optB86b-vdW predicts that Ga2EuSe4 (Fddd) has an enthalpy of formation of -1.03 eV per atom.
rVV10 predicts that cadmoindite (cadmium thioindate) has an enthalpy of formation of -0.64 eV per atom.
revPBE+D3 gives CaC2 (calcium dicarbide) (I4/mmm) an enthalpy of formation of -0.02 eV per atom. Experiment gives it a formation enthalpy of -59.8 kJ/mol, or -0.207 eV/atom (C11, 298 K).
rVV10 predicts that m-lithium zirconium oxide has an enthalpy of formation of -2.92 eV per atom. As measured, it has a formation enthalpy of -1762.3 kJ/mol (298 K).